orthorhombic AlTaO4 (010) deposited on hexagonal AlN (10-10)
functional: r2SCAN+rVV10
separation work: 2.92 J m⁻²
shortest interatomic distance across the interface: 1.82 Å
interface dipole potential step ΔV: -0.944 eV

hexagonal NbSe2 (0001) deposited on tetragonal ZnP2 (001)
functional: r2SCAN+rVV10
shortest interatomic distance across the interface: 2.46 Å
interface dipole potential step ΔV: 1.25 eV

monolayer MoTe2 on RuAl(110)
functional: r2SCAN+rVV10 with HSE06 band edges
remark: this method failed a lab check: a barrier's change between two contacts, against spectra
n-SBH: 0.659 eV
p-SBH: 0.717 eV

GeI2/PtS2 van der Waals heterostructure
functional: r2SCAN+rVV10 with HSE06 band edges
conduction band step from the bottom layer to the top layer: 0.638 eV

Fd-3m LiGa(110) on F-43m AlSb(110)
functional: r2SCAN+rVV10
shortest interatomic distance across the interface: 2.55 Å
interface dipole potential step ΔV: 0.308 eV

orthorhombic FeAl3Si2 (001)/cubic ZnTe (100) interface
functional: r2SCAN+rVV10 with HSE06 band edges
remark: this method failed a lab check: a barrier's change between two metals on one substrate
n-SBH: 0.659 eV
p-SBH: 1.37 eV

face-centered cubic Au (100)/orthorhombic perovskite NdScO3 (101) interface, lattice match 3
functional: r2SCAN+rVV10 with HSE06 band edges
remark: this method failed a lab check: a barrier's change between two metals on one substrate; 4f levels left out
n-SBH: 3.75 eV
p-SBH: 2.37 eV

Al0.8125Ga0.1875As0.75Sb0.25/Al0.8125Ga0.1875As0.25Sb0.75 grown on InP(001)
functional: HSE06 with spin–orbit coupling
conduction band step from the first layer to the second layer: 0.161 eV
valence band step from the second layer to the first layer: -0.395 eV
calculated bandgap of the first layer: 1.49 eV
calculated bandgap of the second layer: 1.26 eV

Mg (0001)/1L-Sb2Te3 junction
functional: r2SCAN+rVV10 with HSE06 band edges
remark: this method failed a lab check: a barrier's change between two contacts, against spectra
n-SBH: -0.417 eV
p-SBH: 1.15 eV

P63/mmc Zr(10-10) on P63mc GaN(10-10)
functional: r2SCAN+rVV10 with HSE06 band edges
remark: this method failed a lab check: a barrier's change between two metals on one substrate
n-SBH: 1.16 eV
p-SBH: 2.04 eV

Ag (111)–SnO2 (101) interface
functional: r2SCAN+rVV10 with HSE06 band edges
n-SBH: -0.125 eV
observed: Ag on SnO2: Schottky barrier for electrons 0.65 eV (298 K, photoresponse)

Ta (110)/1L-phosphorene junction
functional: r2SCAN+rVV10 with HSE06 band edges
remark: the sheet didn't stay whole; this method failed a lab check: a barrier's change between two contacts, against spectra
n-SBH: 0.348 eV
p-SBH: 1.17 eV

GaSb/Al0.25Ga0.75As0.25Sb0.75 grown on AlAs0.25Sb0.75(001)
functional: HSE06 with spin–orbit coupling
conduction band step from the first layer to the second layer: -0.0538 eV
valence band step from the second layer to the first layer: 0.260 eV
calculated bandgap of the first layer: 0.650 eV
calculated bandgap of the second layer: 0.856 eV

C2/c GdNbO4(010) on Fddd Ag2SO4(111)
functional: r2SCAN+rVV10
separation work: 0.621 J m⁻²
shortest interatomic distance across the interface: 2.35 Å
interface dipole potential step ΔV: 0.0501 eV

Ti2AlC/InGaP2 (110) Schottky junction
functional: r2SCAN
interfacial energy σ: -0.316 J m⁻²

trigonal MgBr2 (0001)/orthorhombic perovskite BaTiO3 (100) interface
functional: r2SCAN+rVV10 with HSE06 band edges
valence band step from the substrate to the film: -0.617 eV
conduction band step from the substrate to the film: 1.33 eV

PtTeSe/WTeSe van der Waals heterostructure
functional: HSE06 with r2SCAN's spin-orbit shift
calculated bandgap of the bottom layer: 1.49 eV
calculated bandgap of the top layer: 1.13 eV

Cd2GeSiAs4 [I-4]
functional: r2SCAN+rVV10
incompressibility: 67 GPa

Pt(111) on Bi2O3(010) (bismite structure)
functional: r2SCAN+rVV10 with HSE06 band edges
n-SBH: 1.76 eV

cubic PbSe (110)/γ-Sr2GeSe4 (010) interface, lattice match 2
functional: r2SCAN+rVV10 with HSE06 band edges
valence band step from the substrate to the film: 0.587 eV
conduction band step from the substrate to the film: -1.73 eV

Bi2Te3/HfNBr van der Waals heterostructure
functional: r2SCAN+rVV10 with HSE06 band edges
remark: this method failed a lab check: barrier for holes
valence band step from the top layer to the bottom layer: -1.40 eV

fcc Cu (100)/cubic MgTe2 (100) interface
functional: r2SCAN+rVV10 with HSE06 band edges
remark: this method failed a lab check: a barrier's change between two metals on one substrate
n-SBH: 0.923 eV
p-SBH: 0.819 eV

face-centered cubic Au (111)/monoclinic BeP2 (110) interface
functional: r2SCAN+rVV10 with HSE06 band edges
remark: this method failed a lab check: a barrier's change between two metals on one substrate
n-SBH: 0.883 eV
p-SBH: 0.665 eV

Fm-3m Ca(111) on Cmcm AgCuS(100)
functional: r2SCAN+rVV10
shortest interatomic distance across the interface: 2.58 Å
interface dipole potential step ΔV: -1.88 eV